Relaxed structures from a DFT study of interstitial H in amorphous In-W oxide (In:W = 5:1)

They can include metastable forms and reference structures, such as a clean host or a free molecule. Learned potentials proposed many of the starting structures, and made any amorphous part.

A periodic cell (HIn50O105W10, charge +1), relaxed in r2SCAN:
166
Lattice="13.115 0 0 0 13.115 0 0 0 13.115" pbc="T T T"
O 1.918 5.591 0.068
In 6.888 11.188 0.175
In 1.637 11.886 0.175
O 10.672 5.661 0.448
O 5.735 9.348 0.4
O 11.078 10.501 0.364
O 4.722 4.409 0.525
W 9.583 9.254 0.455
In 12.461 1.595 0.594
O 6.277 2.204 0.64
In 4.611 0.998 0.715
O 12.882 7.467 0.815
O 6.08 6.658 1.031
W 6.302 4.846 1.211
In 2.784 3.916 1.268
O 10.699 12.996 1.26
O 8.408 10.279 1.447
O 0.677 10.371 1.353
O 5.963 12.567 1.372
O 3.167 12.648 1.496
O 0.366 13.098 1.49
In 9.763 4.035 1.574
O 8.485 2.329 1.798
In 1.707 6.882 1.801
O 10.274 8.31 1.765
O 3.28 8.603 1.771
O 1.071 2.728 1.985
O 13.108 5.413 2.108
O 11.376 2.513 2.189
O 8.008 5.135 2.24
In 11.98 11.57 2.181
O 3.771 2.184 2.301
In 11.444 6.688 2.42
In 5.376 8.453 2.392
H 7.414 0.028 2.59
In 1.993 0.942 2.579
O 2.956 5.464 2.658
In 9.906 1.048 2.787
In 4.774 11.759 2.87
O 5.744 4.29 3.031
In 1.708 9.792 3.112
O 6.214 10.23 3.138
In 12.775 3.742 3.223
O 8.093 12.926 3.262
O 10.73 4.764 3.43
O 10.339 10.627 3.413
O 1.094 7.891 3.504
In 8.262 10.734 3.534
O 0.01 10.812 3.943
O 3.225 10.853 3.893
O 11.736 13.044 3.924
O 5.525 7.142 3.966
In 4.928 2.369 4.091
In 7.249 5.672 4.113
O 4.564 0.268 4.184
O 1.384 0.168 4.399
In 4.067 5.511 4.374
O 8.826 7.192 4.361
O 11.591 7.51 4.406
O 9.491 1.833 4.655
In 11.533 9.642 4.743
O 3.491 3.556 5.014
O 0.171 4.548 5.071
In 0.371 6.756 5.118
In 10.137 3.773 5.216
W 12.903 12.633 5.23
In 3.177 12.326 5.428
In 8.006 0.61 5.453
O 8.318 4.619 5.539
O 7.974 11.439 5.45
O 6.378 2.177 5.644
O 2.384 6.148 5.656
O 5.775 5.468 5.822
W 9.68 7.268 5.948
O 6.744 9.223 5.881
O 4.79 11.144 6.183
O 12.005 11.252 6.218
O 12.606 0.915 6.261
In 1.938 4.113 6.269
O 10.386 8.871 6.336
In 5.691 7.497 6.419
O 1.345 11.8 6.422
O 10.711 5.921 6.586
O 0.672 8.358 6.578
W 6.488 10.893 6.565
In 6.915 3.987 6.947
O 6.719 12.868 6.897
O 3.364 0.612 7.008
O 10.573 3.233 7.143
O 8.313 7.245 7.07
O 9.468 0.25 7.162
O 3.994 8.409 7.223
In 5.326 1.175 7.452
In 2.338 7.233 7.527
In 0.245 10.158 7.477
O 1.108 3.049 7.794
In 12.213 2.246 7.919
O 3.422 5.105 7.934
O 5.201 3.198 8.006
In 1.732 0.024 8.139
O 0.67 5.973 8.081
O 7.55 2.029 8.24
O 6.534 10.515 8.303
O 5.972 7.145 8.464
O 8.028 4.835 8.561
In 10.155 4.761 8.589
W 8.808 0.837 8.684
O 13.066 0.674 8.958
O 0.989 11.284 9.061
In 12.48 7.051 9.228
In 7.87 7.464 9.159
O 12.523 9.096 9.236
W 4.166 4.139 9.303
In 4.679 8.566 9.316
O 8.953 9.263 9.319
O 5.274 13.068 9.267
O 11.949 3.771 9.444
O 10.163 1.657 9.527
In 0.85 4.378 9.506
O 10.449 6.734 9.542
O 2.488 8.068 9.552
O 3.89 10.624 9.65
O 8.21 12.618 9.71
O 2.74 0.025 10.025
O 3.69 2.475 9.964
O 5.498 4.823 10.237
In 10.739 9.616 10.16
In 7.618 10.641 10.154
O 2.759 4.874 10.378
In 1.837 9.976 10.445
O 6.47 8.897 10.496
W 4.453 12.175 10.525
In 7.567 4.326 10.588
O 10.872 11.612 10.555
In 12.73 12.578 10.581
O 1.208 2.635 10.678
O 9.703 4.469 10.78
O 0.213 6.069 10.937
O 7.782 6.425 11.017
In 11.025 2.84 11.186
W 2.476 1.58 11.262
O 7.546 2.344 11.258
In 2.357 6.695 11.354
O 5.957 11.544 11.388
O 4.32 7.609 11.629
In 9.831 6.424 11.71
O 0.338 10.924 11.747
O 4.205 0.424 11.858
O 11.576 0.8 11.885
O 1.211 0.435 12.018
O 10.802 8.466 11.984
O 3.163 11.024 12.038
O 1.708 8.585 12.14
O 8.663 10.68 12.11
In 6.411 7.657 12.179
In 10.131 12.356 12.409
O 12.471 3.401 12.61
O 2.984 2.374 12.812
O 8.213 0.2 12.889
O 9.671 2.709 12.851
O 8.453 7.998 12.921
In 3.674 9.188 12.896
In 12.854 9.222 12.898
W 7.939 1.977 13.009
O 7.415 4.371 12.972
In 12.857 5.4 12.999

A periodic cell (HIn50O105W10, charge +1), relaxed in HSE06:
166
Lattice="13.115 0 0 0 13.115 0 0 0 13.115" pbc="T T T"
O 1.924 5.594 0.073
In 6.874 11.163 0.179
In 1.634 11.9 0.164
O 10.675 5.672 0.433
O 5.73 9.333 0.393
W 9.59 9.261 0.442
O 11.073 10.504 0.377
In 12.442 1.623 0.604
O 6.281 2.131 0.623
O 4.737 4.384 0.563
In 4.601 0.977 0.715
O 12.895 7.484 0.824
O 6.077 6.654 0.993
W 6.304 4.861 1.232
In 2.791 3.907 1.278
O 0.681 10.399 1.346
O 10.682 13 1.283
O 8.398 10.249 1.44
O 5.944 12.535 1.362
O 0.354 0.006 1.463
O 3.148 12.657 1.493
In 9.752 4.064 1.573
O 10.258 8.298 1.736
O 3.289 8.6 1.748
O 8.482 2.366 1.793
In 1.718 6.877 1.795
O 1.076 2.741 2.012
O 13.092 5.423 2.092
O 11.374 2.522 2.201
O 8.002 5.179 2.247
In 11.973 11.594 2.185
O 3.765 2.166 2.302
In 11.453 6.704 2.41
In 5.364 8.457 2.387
H 7.394 0.025 2.591
In 1.974 0.942 2.571
O 2.947 5.455 2.659
In 9.877 1.078 2.772
In 4.765 11.76 2.87
O 5.762 4.289 3.033
In 1.697 9.804 3.098
O 6.202 10.228 3.125
In 12.767 3.765 3.216
O 8.075 12.932 3.258
O 10.722 4.759 3.433
O 10.32 10.632 3.399
O 1.153 7.895 3.495
In 8.249 10.751 3.507
O 5.52 7.115 3.914
O 13.107 10.802 3.92
O 3.217 10.852 3.875
O 11.753 13.039 3.941
In 4.904 2.361 4.095
In 7.245 5.693 4.119
O 4.553 0.258 4.182
O 1.387 0.146 4.384
In 4.067 5.527 4.365
O 8.817 7.194 4.422
O 11.625 7.537 4.374
O 9.465 1.815 4.651
In 11.504 9.656 4.724
O 3.503 3.58 5.012
O 0.214 4.593 5.028
In 0.402 6.787 5.094
In 10.098 3.756 5.205
W 12.919 12.619 5.227
In 7.98 0.604 5.449
O 7.945 11.401 5.431
In 3.185 12.305 5.427
O 8.283 4.587 5.518
O 6.354 2.176 5.639
O 2.402 6.16 5.674
O 5.777 5.5 5.829
O 6.704 9.185 5.904
W 9.68 7.281 5.989
In 1.939 4.133 6.244
O 4.776 11.102 6.195
O 12.024 11.231 6.204
O 12.635 0.883 6.267
O 10.412 8.872 6.335
O 1.352 11.779 6.406
In 5.678 7.478 6.489
W 6.476 10.868 6.549
O 10.702 5.93 6.579
O 0.698 8.354 6.574
O 6.663 12.852 6.822
In 6.884 3.97 6.927
O 3.363 0.57 7.018
O 10.644 3.256 7.11
O 8.353 7.257 7.14
O 9.438 0.24 7.16
O 3.996 8.373 7.288
In 5.315 1.154 7.457
In 2.321 7.237 7.545
In 0.238 10.137 7.466
O 1.101 3.103 7.774
In 12.252 2.245 7.911
O 3.444 5.096 7.946
O 5.189 3.174 8.009
O 0.672 5.999 8.132
In 1.745 13.071 8.145
O 7.524 1.964 8.24
O 6.592 10.539 8.28
O 8.048 4.732 8.527
O 5.997 7.157 8.514
In 10.165 4.738 8.584
W 8.809 0.828 8.685
O 13.094 0.659 8.952
O 1.006 11.239 9.042
In 7.872 7.541 9.201
O 12.482 9.091 9.205
W 4.164 4.13 9.302
In 12.476 7.057 9.271
O 5.274 13.04 9.274
O 11.955 3.749 9.448
In 4.661 8.53 9.371
O 8.974 9.297 9.372
O 10.147 1.674 9.514
In 0.847 4.382 9.509
O 10.464 6.702 9.553
O 2.47 8.071 9.573
O 3.909 10.612 9.682
O 8.231 12.614 9.71
O 2.757 0.019 10.021
O 3.694 2.475 9.977
O 5.501 4.804 10.215
In 10.762 9.66 10.183
In 7.616 10.664 10.167
O 2.763 4.878 10.369
In 7.577 4.332 10.548
O 6.479 8.917 10.506
In 1.845 9.979 10.457
W 4.452 12.17 10.532
O 10.889 11.641 10.591
In 12.732 12.61 10.602
O 1.229 2.631 10.669
O 9.701 4.472 10.771
O 0.215 6.066 10.957
O 7.785 6.422 11.006
In 11.016 2.852 11.194
W 2.483 1.579 11.257
O 7.551 2.379 11.26
In 2.35 6.692 11.356
O 5.952 11.555 11.402
O 4.325 7.625 11.601
In 9.837 6.422 11.695
O 0.339 10.923 11.735
O 4.194 0.419 11.858
O 11.572 0.819 11.903
O 1.22 0.423 11.985
O 10.819 8.489 11.98
O 3.159 11.018 12.048
O 1.713 8.585 12.142
O 8.659 10.71 12.128
In 6.42 7.663 12.177
In 10.128 12.38 12.429
O 12.469 3.41 12.61
O 2.964 2.362 12.808
O 8.245 0.252 12.875
O 9.672 2.744 12.86
O 8.472 8.023 12.873
In 3.674 9.184 12.887
In 12.868 9.234 12.912
W 7.938 2.012 13.001
O 7.401 4.335 13.016
In 12.863 5.402 13.006

A periodic cell (HIn50O105W10, charge +1), relaxed in r2SCAN:
166
Lattice="13.115 0 0 0 13.115 0 0 0 13.115" pbc="T T T"
O 1.901 5.573 0.08
In 6.87 11.188 0.125
In 1.602 11.884 0.191
O 11.042 10.492 0.329
O 5.728 9.325 0.374
O 6.225 2.161 0.537
O 4.695 4.386 0.528
O 10.666 5.631 0.486
W 9.555 9.257 0.468
In 12.369 1.563 0.641
In 4.557 0.97 0.696
O 12.864 7.44 0.824
O 6.046 6.652 0.942
W 6.282 4.859 1.176
O 5.815 12.485 1.235
In 2.765 3.9 1.296
O 10.675 13.008 1.256
O 8.399 10.303 1.429
O 0.641 10.365 1.37
O 3.105 12.652 1.5
O 0.33 13.093 1.498
In 9.738 4.002 1.594
O 8.405 2.346 1.759
In 1.7 6.876 1.816
O 10.269 8.3 1.75
O 3.285 8.595 1.777
O 1.044 2.72 2.021
O 13.112 5.403 2.128
O 11.31 2.495 2.227
O 7.988 5.153 2.185
In 11.96 11.581 2.188
O 3.754 2.184 2.287
In 11.428 6.672 2.417
In 5.402 8.485 2.395
In 1.975 0.94 2.59
O 2.945 5.461 2.672
In 9.772 1.023 2.797
In 4.828 11.79 2.887
O 5.75 4.283 3.01
In 1.723 9.804 3.11
O 6.25 10.253 3.14
In 12.736 3.727 3.228
O 10.717 4.797 3.408
O 10.373 10.598 3.352
O 1.094 7.904 3.51
In 8.292 10.897 3.507
O 8.166 12.963 3.463
O 5.557 7.074 3.868
O 3.262 10.842 3.877
O 11.734 13.029 3.946
In 4.946 2.382 4.041
O 0.031 10.808 3.964
In 7.237 5.679 4.071
O 4.523 0.298 4.166
O 8.87 7.185 4.22
O 1.383 0.138 4.4
In 4.08 5.547 4.38
O 11.59 7.515 4.396
O 9.531 1.935 4.662
In 11.528 9.658 4.735
O 3.531 3.584 5.002
O 0.166 4.544 5.069
In 0.375 6.751 5.105
In 10.154 3.83 5.223
W 12.907 12.605 5.226
In 8.052 0.638 5.409
In 3.174 12.313 5.415
O 8.29 4.628 5.496
O 8.056 11.217 5.549
O 6.362 2.204 5.62
O 2.38 6.149 5.656
W 9.713 7.237 5.803
O 5.775 5.507 5.903
O 6.556 9.159 5.869
In 1.951 4.084 6.233
O 4.803 11.214 6.189
O 11.996 11.226 6.226
O 12.645 0.882 6.279
O 10.395 8.818 6.308
O 10.687 5.857 6.439
O 1.357 11.756 6.434
W 6.509 10.852 6.532
In 5.838 7.432 6.64
O 0.682 8.331 6.608
O 6.764 12.879 6.816
In 6.934 3.932 6.913
O 8.272 7.213 6.88
O 3.328 0.637 6.972
O 10.61 3.208 7.136
O 9.509 0.256 7.151
In 5.317 1.142 7.347
In 2.306 7.168 7.545
O 4.084 8.188 7.469
In 0.231 10.144 7.486
O 1.121 3.049 7.78
In 12.245 2.217 7.9
O 3.417 5.067 7.907
O 5.211 3.166 8.011
In 1.718 0.009 8.118
O 0.628 5.939 8.081
O 7.594 2.072 8.181
O 6.596 10.517 8.271
O 8.09 4.878 8.547
In 10.229 4.619 8.624
W 8.808 0.838 8.652
O 6.313 7.393 8.725
O 13.078 0.685 8.976
In 8.396 7.135 9.001
O 0.92 11.296 9.079
In 12.515 7.081 9.242
O 12.461 9.109 9.241
O 5.247 13.077 9.202
W 4.17 4.117 9.285
O 10.476 6.639 9.404
H 6.481 8.178 9.391
O 8.941 9.14 9.399
O 10.14 1.659 9.53
O 11.977 3.697 9.478
In 0.86 4.363 9.498
In 4.435 8.606 9.497
O 2.285 8.088 9.567
O 3.795 10.666 9.617
O 8.189 12.61 9.658
O 2.716 0.05 9.993
O 3.677 2.497 9.996
In 7.62 10.619 10.111
O 5.52 4.855 10.163
In 10.711 9.645 10.214
O 2.768 4.92 10.345
O 6.292 9.024 10.53
In 1.75 10.015 10.494
O 10.827 11.64 10.539
W 4.436 12.207 10.479
In 7.569 4.333 10.609
In 12.7 12.582 10.575
O 1.194 2.658 10.7
O 9.721 4.484 10.805
O 0.171 6.048 10.948
O 7.821 6.451 10.988
O 7.575 2.34 11.22
In 11.016 2.809 11.216
W 2.439 1.569 11.268
O 5.93 11.573 11.33
In 2.284 6.685 11.382
O 4.264 7.629 11.556
O 4.179 0.435 11.814
In 9.794 6.405 11.824
O 0.264 10.918 11.775
O 11.558 0.784 11.89
O 1.186 0.406 11.994
O 10.781 8.411 11.979
O 3.117 11.016 12.031
In 6.417 7.672 12.125
O 8.638 10.654 12.068
O 1.687 8.584 12.184
In 10.104 12.356 12.411
O 12.449 3.37 12.653
O 2.939 2.344 12.828
O 8.187 0.173 12.86
O 9.655 2.691 12.857
O 7.374 4.367 12.923
O 8.419 7.99 12.947
In 3.659 9.201 12.914
In 12.826 9.203 12.934
W 7.906 1.951 12.99
In 12.847 5.361 13.028

A periodic cell (HIn50O105W10, charge +1), relaxed in HSE06:
166
Lattice="13.115 0 0 0 13.115 0 0 0 13.115" pbc="T T T"
O 1.899 5.58 0.085
In 6.852 11.168 0.121
In 1.593 11.903 0.183
O 11.03 10.488 0.32
O 5.717 9.316 0.371
O 6.231 2.084 0.497
O 10.662 5.633 0.513
W 9.547 9.269 0.461
In 12.332 1.578 0.65
O 4.712 4.351 0.563
In 4.543 0.955 0.699
O 12.861 7.454 0.826
O 6.046 6.634 0.901
W 6.282 4.865 1.192
O 5.788 12.455 1.223
In 2.771 3.895 1.31
O 10.666 13.015 1.271
O 8.395 10.304 1.425
O 0.637 10.396 1.37
O 0.316 0.005 1.475
O 3.081 12.67 1.491
In 9.731 4.004 1.612
O 10.251 8.3 1.724
O 8.403 2.349 1.752
In 1.7 6.871 1.814
O 3.289 8.603 1.77
O 1.056 2.741 2.06
O 13.098 5.418 2.115
O 11.31 2.5 2.246
O 7.981 5.162 2.192
In 11.96 11.607 2.194
O 3.75 2.171 2.288
In 11.424 6.682 2.412
In 5.39 8.502 2.395
In 1.956 0.945 2.584
O 2.941 5.462 2.668
In 9.756 1.038 2.801
In 4.829 11.797 2.896
O 5.762 4.275 3.012
In 1.717 9.818 3.101
O 6.243 10.259 3.131
In 12.735 3.756 3.225
O 10.37 10.616 3.331
O 10.716 4.793 3.408
O 1.144 7.912 3.503
In 8.29 10.912 3.493
O 8.179 12.967 3.497
O 5.554 7.045 3.8
O 3.251 10.859 3.853
In 4.92 2.387 4.049
O 0.025 10.808 3.953
O 11.756 13.025 3.965
In 7.231 5.686 4.077
O 4.52 0.299 4.165
O 8.866 7.189 4.226
O 1.391 0.125 4.391
In 4.077 5.567 4.37
O 11.618 7.553 4.357
O 9.514 1.95 4.662
In 11.508 9.687 4.718
O 3.532 3.614 4.999
O 0.215 4.598 5.031
In 0.401 6.788 5.091
In 10.126 3.843 5.226
W 12.928 12.598 5.229
In 8.029 0.681 5.41
In 3.185 12.303 5.414
O 8.251 4.593 5.488
O 8.041 11.13 5.533
O 6.334 2.21 5.626
O 2.404 6.179 5.676
W 9.733 7.247 5.783
O 5.775 5.529 5.897
O 6.503 9.113 5.888
In 1.957 4.123 6.222
O 4.801 11.177 6.165
O 12.018 11.218 6.219
O 12.674 0.863 6.281
O 10.7 5.851 6.324
O 10.43 8.816 6.289
O 1.367 11.744 6.426
W 6.503 10.818 6.507
O 0.713 8.336 6.613
In 5.842 7.404 6.705
O 6.732 12.853 6.736
In 6.904 3.932 6.915
O 8.328 7.202 6.889
O 3.342 0.594 6.989
O 10.676 3.237 7.121
O 9.49 0.263 7.159
In 5.323 1.123 7.35
In 0.219 10.13 7.486
In 2.304 7.183 7.568
O 4.106 8.145 7.554
O 1.115 3.104 7.763
In 12.289 2.22 7.891
O 3.436 5.054 7.919
O 5.205 3.149 8.024
O 0.649 5.966 8.127
In 1.733 13.068 8.126
O 7.563 2.014 8.171
O 6.629 10.523 8.242
In 10.234 4.575 8.645
O 8.104 4.825 8.552
W 8.8 0.827 8.66
O 6.38 7.326 8.735
O 13.1 0.671 8.964
In 8.449 7.13 9.007
O 0.92 11.267 9.074
O 12.421 9.099 9.224
O 5.257 13.065 9.213
W 4.172 4.113 9.292
O 10.496 6.598 9.278
In 12.507 7.081 9.265
H 6.474 8.122 9.357
O 8.949 9.131 9.441
O 10.098 1.687 9.537
O 11.986 3.665 9.494
In 0.859 4.37 9.504
In 4.414 8.629 9.544
O 2.275 8.115 9.591
O 3.792 10.685 9.632
O 8.203 12.583 9.643
O 2.734 0.06 9.986
O 3.68 2.507 10.016
In 7.608 10.603 10.105
O 5.524 4.837 10.157
In 10.714 9.662 10.23
O 2.77 4.932 10.339
O 6.27 9.016 10.514
In 1.744 10.025 10.513
W 4.438 12.216 10.483
In 7.583 4.347 10.608
O 10.84 11.645 10.568
In 12.696 12.601 10.581
O 1.212 2.659 10.694
O 9.739 4.529 10.828
O 0.166 6.047 10.962
O 7.829 6.451 11.003
O 7.603 2.37 11.22
In 11.01 2.826 11.233
W 2.442 1.571 11.265
O 5.918 11.569 11.333
In 2.273 6.689 11.387
O 4.25 7.64 11.564
O 4.17 0.433 11.815
O 0.257 10.92 11.774
O 11.551 0.795 11.898
In 9.753 6.409 11.902
O 1.193 0.395 11.959
O 10.755 8.404 11.974
O 3.105 11.008 12.042
In 6.408 7.681 12.115
O 8.619 10.665 12.074
O 1.679 8.585 12.192
In 10.102 12.366 12.421
O 12.445 3.377 12.666
O 8.219 0.208 12.84
O 2.917 2.332 12.828
O 9.661 2.721 12.87
O 8.402 8.013 12.947
In 3.647 9.201 12.92
W 7.912 1.969 12.982
O 7.361 4.328 12.958
In 12.85 5.363 13.035
In 12.834 9.217 12.954

A periodic cell (HIn50O105W10, charge -1), relaxed in r2SCAN:
166
Lattice="13.115 0 0 0 13.115 0 0 0 13.115" pbc="T T T"
O 1.904 5.582 0.07
In 6.912 11.208 0.144
In 1.592 11.898 0.172
O 10.664 5.657 0.384
O 5.761 9.346 0.395
O 11.072 10.51 0.365
O 6.174 2.086 0.46
W 9.597 9.252 0.465
In 12.329 1.617 0.637
O 4.687 4.37 0.583
In 4.505 0.951 0.726
O 12.875 7.453 0.843
O 6.025 6.66 0.976
W 6.276 4.863 1.21
O 5.764 12.448 1.228
In 2.721 3.9 1.301
O 10.619 12.997 1.269
O 8.417 10.279 1.434
O 0.651 10.387 1.356
In 9.724 4.054 1.528
O 3.055 12.666 1.519
O 0.283 13.113 1.467
O 8.331 2.413 1.705
In 1.688 6.873 1.807
O 10.286 8.291 1.758
O 3.306 8.623 1.772
O 0.983 2.741 2.025
O 11.199 2.535 2.137
O 13.096 5.362 2.121
O 7.981 5.215 2.192
In 11.941 11.605 2.199
O 3.714 2.184 2.316
In 5.403 8.477 2.399
In 11.439 6.666 2.465
In 1.905 0.961 2.581
O 2.966 5.481 2.646
In 9.661 1.053 2.726
In 4.883 11.782 2.936
O 5.776 4.267 3.03
In 1.742 9.85 3.079
O 6.269 10.22 3.183
In 12.667 3.726 3.332
O 10.642 4.869 3.348
O 10.386 10.6 3.383
O 8.087 12.908 3.397
O 1.131 7.954 3.476
In 8.311 10.855 3.512
O 5.581 7.098 3.902
O 3.272 10.874 3.874
O 0.04 10.83 3.956
O 11.749 13.056 3.966
In 4.922 2.389 4.074
In 7.332 5.684 4.119
O 4.582 0.295 4.197
In 4.117 5.53 4.339
O 1.399 0.156 4.413
O 8.879 7.211 4.397
O 11.638 7.54 4.433
O 9.346 1.882 4.6
H 11.912 2.797 4.764
In 11.552 9.645 4.751
O 3.515 3.601 5.014
O 0.339 4.79 5.045
In 0.479 6.861 5.115
In 10.223 3.667 5.181
W 12.917 12.617 5.236
In 7.972 0.559 5.375
In 3.196 12.325 5.427
O 8.432 4.641 5.542
O 6.345 2.206 5.648
O 8.05 11.214 5.553
O 2.559 6.278 5.68
O 5.846 5.444 5.81
W 9.73 7.26 5.989
O 6.641 9.092 5.955
O 4.84 11.15 6.095
O 12.013 11.229 6.228
O 12.669 0.852 6.343
In 1.979 4.228 6.268
O 10.428 8.865 6.375
O 1.383 11.774 6.442
In 5.644 7.388 6.527
W 6.514 10.8 6.545
O 0.735 8.406 6.595
O 10.779 5.95 6.673
O 6.737 12.842 6.833
In 6.992 3.94 6.909
O 3.372 0.619 7
O 9.512 0.225 7.115
O 8.354 7.244 7.103
O 10.518 3.206 7.197
O 4.03 8.441 7.321
In 5.355 1.165 7.396
In 0.249 10.178 7.501
In 2.359 7.282 7.569
O 1.114 3.107 7.761
In 12.224 2.283 7.901
O 3.461 5.114 7.938
O 5.245 3.192 8.046
In 1.713 0.05 8.114
O 0.71 6.009 8.101
O 7.603 2.033 8.169
O 6.53 10.516 8.307
O 8.018 4.846 8.546
W 8.852 0.834 8.621
In 10.149 4.769 8.575
O 5.97 7.103 8.559
O 13.084 0.732 8.987
O 0.959 11.316 9.091
In 12.474 7.045 9.232
In 7.889 7.476 9.172
O 12.519 9.092 9.23
O 5.284 13.089 9.238
W 4.191 4.134 9.306
O 8.968 9.277 9.309
O 11.961 3.801 9.444
In 4.69 8.575 9.388
O 10.2 1.619 9.511
In 0.864 4.393 9.504
O 10.442 6.754 9.561
O 2.458 8.1 9.59
O 3.875 10.643 9.644
O 8.22 12.63 9.648
O 2.744 0.048 9.98
O 3.678 2.493 9.98
In 7.634 10.667 10.129
In 10.748 9.62 10.17
O 5.489 4.818 10.288
O 2.766 4.903 10.367
O 6.503 8.919 10.509
In 1.829 9.998 10.47
O 10.863 11.621 10.539
W 4.455 12.201 10.495
In 7.563 4.332 10.563
In 12.718 12.588 10.571
O 1.199 2.653 10.676
O 9.694 4.465 10.748
O 0.204 6.082 10.951
O 7.787 6.424 11.022
O 7.538 2.343 11.177
In 11.009 2.836 11.168
W 2.452 1.576 11.25
O 5.956 11.554 11.347
In 2.342 6.706 11.368
O 4.324 7.651 11.599
In 9.841 6.424 11.693
O 0.306 10.908 11.75
O 4.176 0.428 11.829
O 11.558 0.79 11.89
O 1.196 0.404 11.963
O 10.822 8.476 11.986
O 3.14 11.035 12.035
O 8.67 10.682 12.085
In 6.426 7.67 12.18
O 1.716 8.589 12.183
In 10.115 12.363 12.403
O 12.456 3.386 12.591
O 8.18 0.182 12.841
O 2.921 2.348 12.825
O 9.628 2.687 12.803
W 7.87 1.965 12.944
O 8.466 8.004 12.91
In 3.692 9.218 12.908
In 12.849 9.209 12.921
O 7.343 4.33 12.957
In 12.837 5.375 13.024

A periodic cell (HIn50O105W10, charge -1), relaxed in HSE06:
166
Lattice="13.115 0 0 0 13.115 0 0 0 13.115" pbc="T T T"
O 1.903 5.583 0.081
In 6.9 11.189 0.147
In 1.584 11.911 0.161
O 6.175 2.024 0.434
O 10.665 5.661 0.357
O 5.759 9.335 0.388
O 11.067 10.512 0.376
W 9.602 9.26 0.455
In 12.301 1.636 0.642
O 4.695 4.348 0.619
In 4.494 0.932 0.729
O 6.029 6.645 0.933
O 12.882 7.469 0.86
W 6.275 4.866 1.224
O 5.741 12.416 1.226
In 2.724 3.893 1.317
O 10.601 13.002 1.286
O 0.262 0.02 1.445
O 8.415 10.262 1.429
O 0.657 10.412 1.352
In 9.718 4.07 1.519
O 3.025 12.69 1.497
O 8.324 2.429 1.693
O 10.267 8.278 1.731
In 1.687 6.866 1.81
O 3.32 8.627 1.758
O 11.181 2.548 2.136
O 0.986 2.756 2.056
O 13.078 5.372 2.114
O 7.97 5.229 2.193
In 11.936 11.628 2.204
O 3.705 2.17 2.316
In 5.399 8.481 2.388
In 11.438 6.678 2.466
In 1.884 0.962 2.571
In 9.628 1.074 2.712
O 2.954 5.475 2.652
O 5.787 4.252 3.032
In 4.904 11.782 2.958
In 1.74 9.863 3.067
O 6.271 10.214 3.172
In 12.657 3.748 3.33
O 10.631 4.885 3.331
O 10.382 10.609 3.369
O 8.087 12.907 3.419
O 1.197 7.96 3.479
In 8.314 10.865 3.496
O 5.586 7.057 3.824
O 3.267 10.893 3.846
O 0.034 10.825 3.942
O 11.775 13.047 3.98
In 4.9 2.392 4.072
In 7.326 5.688 4.119
O 4.582 0.295 4.193
In 4.115 5.55 4.333
O 1.407 0.145 4.402
O 8.869 7.202 4.447
O 11.671 7.576 4.404
O 9.344 1.875 4.596
In 11.535 9.664 4.737
H 11.909 2.822 4.753
O 3.523 3.626 5.01
O 0.362 4.827 5.018
In 0.5 6.89 5.101
In 10.205 3.664 5.168
W 12.938 12.611 5.237
In 7.955 0.581 5.37
In 3.205 12.316 5.42
O 8.399 4.6 5.517
O 8.03 11.136 5.538
O 6.322 2.204 5.644
O 2.571 6.284 5.702
O 5.846 5.47 5.815
W 9.716 7.285 6.025
O 6.581 9.045 5.977
O 4.838 11.125 6.082
In 1.978 4.245 6.245
O 12.036 11.218 6.219
O 12.691 0.839 6.335
O 10.428 8.884 6.36
O 1.392 11.763 6.431
W 6.508 10.763 6.524
In 5.633 7.351 6.617
O 0.755 8.406 6.598
O 10.761 5.978 6.668
O 6.713 12.82 6.767
In 6.969 3.922 6.892
O 3.38 0.58 7.009
O 9.504 0.212 7.113
O 10.587 3.239 7.173
O 8.372 7.264 7.163
In 5.357 1.136 7.392
O 4.029 8.398 7.391
In 0.244 10.165 7.496
In 2.338 7.284 7.59
O 1.11 3.156 7.745
In 12.262 2.285 7.894
O 3.483 5.096 7.945
O 7.596 1.982 8.148
O 5.235 3.16 8.052
O 0.706 6.033 8.149
In 1.733 13.106 8.123
O 6.582 10.525 8.28
O 8.035 4.766 8.514
W 8.859 0.822 8.615
In 10.159 4.754 8.573
O 5.99 7.106 8.624
O 13.108 0.713 8.97
O 0.973 11.279 9.08
In 7.889 7.545 9.213
O 12.48 9.09 9.205
O 5.282 13.061 9.243
W 4.19 4.117 9.303
In 12.478 7.056 9.283
In 4.671 8.547 9.442
O 8.984 9.305 9.362
O 10.188 1.63 9.497
O 11.972 3.78 9.454
In 0.864 4.396 9.508
O 10.461 6.727 9.572
O 2.435 8.104 9.615
O 8.237 12.625 9.639
O 3.893 10.635 9.672
O 2.759 0.042 9.979
O 3.676 2.491 9.994
In 7.627 10.689 10.137
In 10.766 9.659 10.195
O 5.493 4.792 10.264
O 2.771 4.908 10.356
In 7.571 4.339 10.524
O 6.505 8.939 10.521
In 1.834 10 10.486
W 4.453 12.198 10.502
O 10.877 11.645 10.569
In 12.719 12.612 10.58
O 1.217 2.647 10.667
O 9.692 4.466 10.732
O 0.207 6.077 10.976
O 7.794 6.423 11.015
W 2.455 1.575 11.25
O 7.538 2.375 11.177
In 11 2.846 11.171
In 2.335 6.699 11.377
O 5.951 11.567 11.36
O 4.325 7.663 11.588
In 9.848 6.419 11.677
O 0.304 10.904 11.742
O 4.164 0.424 11.83
O 1.2 0.394 11.934
O 11.551 0.805 11.899
O 10.836 8.497 11.985
O 3.134 11.026 12.043
O 8.663 10.712 12.1
In 6.434 7.677 12.178
O 1.718 8.585 12.191
In 10.111 12.384 12.418
O 12.448 3.391 12.595
O 8.204 0.225 12.824
O 2.901 2.34 12.82
O 9.62 2.718 12.801
W 7.864 1.991 12.932
O 8.48 8.034 12.868
In 3.689 9.216 12.907
In 12.861 9.218 12.939
O 7.319 4.298 12.986
In 12.837 5.373 13.035
